DFT results

With DFT (PBE), we obtain for Pt4Pd in R-3m (-0.8% biaxial strain in the (0001) plane) an average DOS within approximately ±0.2 eV of the Fermi level of 1.849 states/eV per atom, an E_strain of 1.946 meV atom⁻¹ and an average of the two in-plane principal stresses (tension taken as positive) of -2.661 GPa.
Calculations on Zn2C in Pnnm with PBEsol+D3(BJ) yield an average DOS within approximately ±0.2 eV of the Fermi level of 0.102 states/eV per atom.
With LAK, we obtain for VNbC2 in R-3m an average DOS within approximately ±0.2 eV of the Fermi level of 0.485 states/eV per atom.
With DFT-LDA, we obtain for AuInSn3 in Cc (+1% biaxial strain in the (100) plane) an average DOS within approximately ±0.2 eV of the Fermi level of 0.449 states/eV per atom.
Calculations on fluorite-type CoSi2 with r2SCAN meta-GGA yield an average DOS within approximately ±0.2 eV of the Fermi level of 0.320 states/eV per atom and a Fermi velocity averaged over the Fermi surface of 7.998 10⁵ m/s.
With DFT-LDA, we obtain for epsilon-Ag3Sn in Pmmn (uniaxial strain ε = -1.6% along [001]) an average DOS within approximately ±0.2 eV of the Fermi level of 0.256 states/eV per atom, an E_strain of 0.816 meV atom⁻¹ and an applied uniaxial stress (σ > 0 for tension) of -1.110 GPa.
Calculations on Ta3Si5 in P4/mmm with r2SCAN meta-GGA yield an average DOS within approximately ±0.2 eV of the Fermi level of 0.737 states/eV per atom.
With revPBE, we obtain for KBiRu2O6 in P4/mmm an average DOS within approximately ±0.2 eV of the Fermi level of 0.496 states/eV per atom.